First-principles data

pristine Mo(110), surface Mo atom (bonded to 10 Mo, and to Mo of the adsorbate; level with the adsorbate-free surface's top heavy atom) beside reacted Mo(NtBu)2(NMe2)2 (split into C10H24MoN3 (on Mo) and C2H6N (on Mo)), θ = 0.65 nm⁻²
functional: r2SCAN ΔSCF on r2SCAN+rVV10 geometries
remark: its lab check passed, but had no case like this; other products may be lower
Mo 3d5/2 core-level binding energy (CLBE, Fermi-level reference, aligned to one measured peak): 227.73 eV
Mo 3d5/2 core-level shift with respect to the substrate line: -0.17 eV
initial-state contribution to the Mo 3d5/2 core-level shift relative to the substrate peak: -0.17 eV
final-state relaxation term in BE(Mo 3d5/2) − BE(substrate Mo 3d5/2): 0.00 eV